First-principles data

O vacancy in the vicinity of the a-InGaZn₄O₇/a-Al₂O₃ interface, 1.0 Å into the amorphous InGaZn4O7 from interface 1, at a site bonded to 1 Al + 2 Ga + 1 Zn; HISS (remark: one site in one model; the glass itself may hold the carrier; not converged with the cell's size; a lower structure may be missing; the same calculation in HSE06 missed its lab check); (+2/0) charge transition level above the a-InGaZn₄O₇ VBM 3.02 eV
an O vacancy with added H near the interface of amorphous HfO2 on amorphous InGaZn4O7, 0.6 Å into the amorphous InGaZn4O7 from interface 1; r2SCAN (remark: one site in one model; a metastable level in HSE06; the glass itself may hold the carrier; the passivant doesn't stay bonded at the defect; includes a wider rearrangement of the stack; its depth differs with its charge; the same calculation in HSE06 missed its lab check); (+2/+1) charge transition level above the a-InGaZn₄O₇ VBM 0.62 eV